Simulation summary

- 2H-AlN, Hf substitutional on Al complexed with an Al vacancy defect, charge 0, spin 1, about Cs symmetry, nucleus: N with 4 Al at 1.89 to 1.90 Å, 2.89 Å from the atom with the most spin, mean of 2 alike: PBEsol on HSE06 geometries a$_{iso}$(¹⁴N) 1.36 MHz, ¹⁴N dipolar HFCC A$_{dip}$ (A∥ = A$_{iso}$ + 2A_dip) 1.19 MHz, ¹⁴N quadrupole coupling constant e²qQ/h -0.09 MHz, net spin within the atom's Voronoi cell 0.043 electrons